Calculated properties

## Ra2BiNbO6 in I4/m, no. 87
DFT-r2SCAN results
average energy of the polar LO modes: 68 meV
optical dielectric constant entering the Fröhlich polaron model: 5.45

## O3-NaScO2
DFT-r2SCAN results
average energy of the polar LO modes: 77 meV
optical dielectric constant entering the Fröhlich polaron model: 3.56
total (electronic + ionic) dielectric constant used for polaron modeling: 14.6

## Ag2GeS3 in Cmc21, no. 36
DFT-r2SCAN results
average energy of the polar LO modes: 29 meV
optical dielectric constant entering the Fröhlich polaron model: 7.19
total (electronic + ionic) dielectric constant used for polaron modeling: 10.3

## NaHg2ScO4 in P2/m, no. 10
DFT-r2SCAN results
average energy of the polar LO modes: 60 meV
optical dielectric constant entering the Fröhlich polaron model: 4.62
total (electronic + ionic) dielectric constant used for polaron modeling: 10.5